First-principles data

gaseous WF5, name: tungsten pentafluoride by ωB97M-V//ωB97X-D3(BJ) => weight of W-centered 5d orbitals in the relaxed anion's excess-electron orbital 72 %, weight of F-centered 2p orbitals in the relaxed anion's excess-electron orbital 23 %, fraction of the relaxed anion's excess-electron orbital outside the occupied free-atom shells 5 %, excess-electron orbital RMS radius (optimised anion) 1.3 angstrom
gaseous W(NMe2), name: (dimethylamido)tungsten by ωB97M-V//ωB97X-D3(BJ) => weight of W-centered 5d orbitals in the relaxed anion's excess-electron orbital 67 %, weight of N-centered 2p orbitals in the relaxed anion's excess-electron orbital 18 %, weight of H-centered 1s orbitals in the relaxed anion's excess-electron orbital 4 %, fraction of the relaxed anion's excess-electron orbital outside the occupied free-atom shells 12 %, excess-electron orbital RMS radius (optimised anion) 1.9 angstrom
gaseous WO2S, name: dioxosulfidotungsten by ωB97M-V//ωB97X-D3(BJ) => weight of W-centered 5d orbitals in the relaxed anion's excess-electron orbital 60 %, weight of W-centered 6s orbitals in the relaxed anion's excess-electron orbital 28 %, weight of O-centered 2p orbitals in the relaxed anion's excess-electron orbital 8 %, excess-electron orbital RMS radius (optimised anion) 1.5 angstrom
gaseous WCpH2, name: (cyclopentadienyl)dihydridotungsten by ωB97M-V//ωB97X-D3(BJ) => weight of W-centered 5d orbitals in the relaxed anion's excess-electron orbital 67 %, weight of C-centered 2p orbitals in the relaxed anion's excess-electron orbital 18 %, weight of W-centered 6s orbitals in the relaxed anion's excess-electron orbital 11 %, excess-electron orbital RMS radius (optimised anion) 1.8 angstrom
gaseous WSCl3, name: trichlorosulfidotungsten by ωB97M-V//ωB97X-D3(BJ) => weight of W-centered 5d orbitals in the relaxed anion's excess-electron orbital 64 %, weight of Cl-centered 3p orbitals in the relaxed anion's excess-electron orbital 19 %, weight of S-centered 3p orbitals in the relaxed anion's excess-electron orbital 12 %, fraction of the relaxed anion's excess-electron orbital outside the occupied free-atom shells 4 %, excess-electron orbital RMS radius (optimised anion) 1.8 angstrom
gaseous W(iPr)Cl5, name: pentachloro(isopropyl)tungsten by ωB97M-V//ωB97X-D3(BJ) => weight of W-centered 5d orbitals in the relaxed anion's excess-electron orbital 65 %, weight of Cl-centered 3p orbitals in the relaxed anion's excess-electron orbital 31 %, fraction of the relaxed anion's excess-electron orbital outside the occupied free-atom shells 4 %, excess-electron orbital RMS radius (optimised anion) 1.8 angstrom
gaseous WCl3Br, name: bromotrichlorotungsten by ωB97M-V//ωB97X-D3(BJ) => weight of W-centered 5d orbitals in the relaxed anion's excess-electron orbital 70 %, weight of Cl-centered 3p orbitals in the relaxed anion's excess-electron orbital 17 %, weight of Br-centered 4p orbitals in the relaxed anion's excess-electron orbital 7 %, fraction of the relaxed anion's excess-electron orbital outside the occupied free-atom shells 4 %, excess-electron orbital RMS radius (optimised anion) 1.7 angstrom
gaseous WCl2Br2, name: dibromodichlorotungsten by ωB97M-V//ωB97X-D3(BJ) => weight of W-centered 5d orbitals in the relaxed anion's excess-electron orbital 70 %, weight of Br-centered 4p orbitals in the relaxed anion's excess-electron orbital 13 %, weight of Cl-centered 3p orbitals in the relaxed anion's excess-electron orbital 12 %, excess-electron orbital RMS radius (optimised anion) 1.8 angstrom
gaseous W(CF3)F5, name: pentafluoro(trifluoromethyl)tungsten by ωB97M-V//ωB97X-D3(BJ) => weight of W-centered 5d orbitals in the relaxed anion's excess-electron orbital 69 %, weight of F-centered 2p orbitals in the relaxed anion's excess-electron orbital 25 %, fraction of the relaxed anion's excess-electron orbital outside the occupied free-atom shells 6 %, excess-electron orbital RMS radius (optimised anion) 1.4 angstrom
gaseous WCl5, name: tungsten pentachloride by ωB97M-V//ωB97X-D3(BJ) => weight of W-centered 5d orbitals in the relaxed anion's excess-electron orbital 67 %, weight of Cl-centered 3p orbitals in the relaxed anion's excess-electron orbital 30 %, excess-electron orbital RMS radius (optimised anion) 1.7 angstrom
gaseous WCp(NO), name: (cyclopentadienyl)(nitrosyl)tungsten by ωB97M-V//ωB97X-D3(BJ) => weight of W-centered 5d orbitals in the relaxed anion's excess-electron orbital 30 %, weight of O-centered 2p orbitals in the relaxed anion's excess-electron orbital 22 %, weight of W-centered 6s orbitals in the relaxed anion's excess-electron orbital 18 %, weight of N-centered 2p orbitals in the relaxed anion's excess-electron orbital 12 %, weight of C-centered 2p orbitals in the relaxed anion's excess-electron orbital 10 %, fraction of the relaxed anion's excess-electron orbital outside the occupied free-atom shells 8 %
gaseous WMe6, name: hexamethyltungsten by ωB97M-V//ωB97X-D3(BJ) => weight of W-centered 5d orbitals in the relaxed anion's excess-electron orbital 86 %, weight of H-centered 1s orbitals in the relaxed anion's excess-electron orbital 10 %, excess-electron orbital RMS radius (optimised anion) 1.5 angstrom
gaseous WClBr, name: bromochlorotungsten by ωB97M-V//ωB97X-D3(BJ) (remark: a ground state's spin is unsure; the ion may have a lower form) => weight of W-centered 5d orbitals in the relaxed anion's excess-electron orbital 78 %, weight of Br-centered 4p orbitals in the relaxed anion's excess-electron orbital 10 %, weight of Cl-centered 3p orbitals in the relaxed anion's excess-electron orbital 9 %, excess-electron orbital RMS radius (optimised anion) 1.7 angstrom
gaseous WH2F, name: fluorodihydridotungsten by ωB97M-V//ωB97X-D3(BJ) => weight of W-centered 5d orbitals in the relaxed anion's excess-electron orbital 74 %, weight of H-centered 1s orbitals in the relaxed anion's excess-electron orbital 9 %, weight of W-centered 6s orbitals in the relaxed anion's excess-electron orbital 9 %, fraction of the relaxed anion's excess-electron orbital outside the occupied free-atom shells 5 %, excess-electron orbital RMS radius (optimised anion) 1.6 angstrom
gaseous WCp(CO), name: carbonyl(cyclopentadienyl)tungsten by ωB97M-V//ωB97X-D3(BJ) (remark: a ground state's spin is unsure; spin-contaminated; the ion may have a lower form) => weight of W-centered 5d orbitals in the relaxed anion's excess-electron orbital 75 %, weight of W-centered 6s orbitals in the relaxed anion's excess-electron orbital 16 %, weight of C-centered 2p orbitals in the relaxed anion's excess-electron orbital 7 %, excess-electron orbital RMS radius (optimised anion) 1.6 angstrom